Simulation summary

Nb$_{2}$MoPt in Fm-3m / TM / formation energy: -0.21 eV/atom
Cd$_{3}$Hg$_{2}$S$_{2}$Te$_{3}$ in Imm2 / PET-MAD-S 1.6+D3(BJ) (machine-learned potential) / formation energy: -0.47 eV/atom